Computed values

PtCo2Si6 (platinum cobalt silicide) in Immm, no. 71
functional: GGA-PBE
a: 3.850 angstrom
cell length b: 5.649 angstrom
lattice constant c: 11.54 angstrom
ρ_calc: 6.373 g/cm³
mean nearest-neighbour (NN) spacing: 2.346 angstrom
shortest interatomic contact: 2.320 angstrom

MoSeS in C2/m, no. 12
functional: PBE+D3(BJ)
a: 25.47 angstrom
cell length b: 3.211 angstrom
lattice constant c: 5.549 angstrom
ρ_calc: 6.181 g/cm³
mean nearest-neighbour (NN) spacing: 2.439 angstrom
cell angle beta (conventional cell): 101.4 °

CoNi4Si10 (cobalt nickel silicide) in Immm, no. 71, Cu_Ni center (site 1 of 2), 25% Cu doping
functional: GGA-PBE
a: 3.854 angstrom
cell length b: 5.492 angstrom
lattice constant c: 19.24 angstrom
average of the 8 shortest interatomic distances from the doping site: 2.409 angstrom
volumetric strain based on volume per atom: 2.508 %

Ga2AlAs3 (gallium aluminum arsenide) in Imm2, no. 44, In_Ga center, 1/10 substitution
functional: GGA-PBEsol
a: 4.041 angstrom
cell length b: 12.12 angstrom
lattice constant c: 5.710 angstrom
average of the 4 shortest interatomic distances from the doping site: 2.600 angstrom
volumetric strain based on volume per atom: 1.312 %

SnC (tin carbide) in P63mc, no. 186, N_C center (site 2 of 2), 25% N doping
functional: GGA-PBEsol
a: 3.580 angstrom
lattice constant c: 11.59 angstrom
average of the 4 shortest interatomic distances from the doping site: 2.181 angstrom
volumetric strain based on volume per atom: 0.985 %

NbTi3C4 (niobium titanium carbide) in Pmmm, no. 47
functional: GGA-PBEsol
a: 3.070 angstrom
cell length b: 4.335 angstrom
lattice constant c: 6.132 angstrom

Ga3PAsSb in P3m1, Hg substituting for Ga (next to 1 As and 3 Sb), 1 in 12
functional: DFT-LDA
a: 4.007 angstrom
lattice constant c: 10.06 angstrom
average of the 4 shortest interatomic distances from the doping site: 2.639 angstrom
volumetric strain based on volume per atom: 0.997 %

CoNi3Si4 in Pm, Cu substituting for Ni (site 1 of 3), 1 in 12
functional: GGA-PBEsol
a: 5.132 angstrom
cell length b: 3.275 angstrom
lattice constant c: 5.602 angstrom
average of the 10 shortest interatomic distances from the doping site: 2.483 angstrom
volumetric strain based on volume per atom: 0.521 %